Zr3Ta2C5 (space group C2/m, #12), zirconium-site titanium (Ti_Zr) (site 2 of 2), 1 of 9 replaced by r²SCAN+SOC (remark: doubtful: it includes the strain energy of another functional's geometry) → ΔE_sub 0.4 eV
ScAl5N6 (space group Cm, #8), neutral vacancy on the nitrogen sublattice (V_N) (site 2 of 6), supercell size: 36 atoms by hybrid DFT (HSE06) → computed largest spacing between adjacent energy levels near the Fermi level 1.242 eV, computed ε(lowest unoccupied) − ε(highest occupied) 1.178 eV, total spin magnetic moment of the cell 1 Bohr magnetons, largest local spin magnetic moment μ_spin 0.176 Bohr magnetons
MgZnCl4 (space group C2/m) by PET-MAD-S 1.6+D3(BJ) (machine-learned potential) → lowest zone-center optical phonon frequency (negative if imaginary) 92.57 cm⁻¹
Ni (space group Fm-3m), (311) surface, 9.4 Å film by DFT (r2SCAN) → electronic DOS g(EF) 1.055 states/eV per atom, spin polarization around the Fermi energy -73.44 %, largest local spin magnetic moment μ_spin 0.916 Bohr magnetons
ordered TiNiGe0.5Si0.5 (100) surface (space group Pmn2_1, #31), 7.3 Å thin film by DFT (LDA) → nearest-neighbor distance averaged over all atoms 2.340 Å, slab thickness between the outermost nuclei 5.934 Å, shortest interatomic distance 2.228 Å
ordered Ga0.4Al0.6As0.6Sb0.4 (space group Cm, #8) by DFT-PBE → shortest interatomic distance 2.480 Å
Bi2Te3 (space group R-3m), sheet, 3 layers by PBE+rVV10L → electron affinity (EA) 4.6 eV; vs experiment: Bi2Te3 (R-3m): electron affinity 5.2 eV
ordered In0.375Al0.625N (space group Pm, #6), neutral vacancy on the nitrogen sublattice (V_N) (site 3 of 8), supercell size: 32 atoms by DFT-PBEsol (remark: doubtful) → total spin magnetic moment of the cell 0.500 Bohr magnetons, largest local spin magnetic moment μ_spin 0.018 Bohr magnetons
ZnSiN2 (11-20) surface (space group P3m1, #156), 6.1 Å thin film by revPBE+D3(BJ) → VBM depth below vacuum 5.3 eV
CsKO (space group F-43m, #216), neutral potassium-on-cesium antisite (K_Cs), supercell size: 48 atoms by DFT (LDA) → average outward displacement of the defect's nearest neighbors -0.184 Å, largest displacement of a host atom 0.184 Å
TiNbSi4 (010) surface (space group P2_1/m, #11), 5.4 Å thin film by DFT-PBEsol → surface energy 1.8 J/m^2
TiN (space group P6_3/mmc, #194), neutral vacancy on the titanium sublattice (V_Ti), supercell size: 48 atoms by DFT (r2SCAN) → density of electronic states g(E) within roughly 0.4 eV on either side of the Fermi level 0.339 states/eV per atom
BiS2 (001) surface (space group C2/m, #12), 4.4 Å thin film by DFT (LDA) → electron affinity (EA) 4.2 eV
ZnO (space group F-43m) by PET-OMAD-S+D3(BJ) (machine-learned potential) → vL (polycrystal) 5.818 km s⁻¹, polycrystalline transverse sound velocity 2.493 km s⁻¹, Debye temperature from elastic wave velocities 370.7 K; vs experiment: ZnO (P63mc): transverse speed of sound 2945 m/s (single crystal, thickness shear mode); ZnO (wurtzite, P63mc): Debye temperature 416 K (extrapolated to 0 K); ZnO (zincite, P63mc): longitudinal speed of sound 6.4 km/s
ZrGeO4, (001) film, about 10 Å thick, with S for the outermost O by AM05 → VBM depth below vacuum 5.7 eV
diamond-cubic Ge (space group Fd-3m), (111) surface, 13.3 Å film, hydrogen-capped by DFT (LDA) → VBM depth below vacuum 3.9 eV